DFT results

Compound  Space group  System  Method  Result
Al3InP4  No. 215  biaxially strained by +1% in the (001) plane, cell otherwise fixed  PBE+D3  reciprocal of the direction-averaged inverse hole effective mass 0.338 m_e; elastic strain energy 2.328 meV/atom; average in-plane stress (σxx + σyy)/2 (tensile > 0) 1.690 GPa
HgZnPI  No. 25  -1% equibiaxial strain in (001)  HSE06@PBE  computed energy gap 2.08 eV